anatase TiO2(001) hydroxylated to 4.7 terminal OH groups/nm², surface Ti atom (bonded to 5 O, and to F of the adsorbate; 1.6 Å below the adsorbate-free surface's top heavy atom; one of 3 alike) beside intact adsorbed HfF4, adsorbed at a surface density of 0.78 × 10¹⁴ per cm² | r²SCAN ΔSCF on r²SCAN+rVV10 geometries (remark: its lab check passed, but had no case like this; the real surface's full reconstruction is left out; its calibration, in a metal, may not carry over; less sure for a transition metal in a compound) | binding energy Eb of the titanium 2p3/2 level with respect to the vacuum level of the surface without adsorbates (calibrated to one measured line): 463.54 eV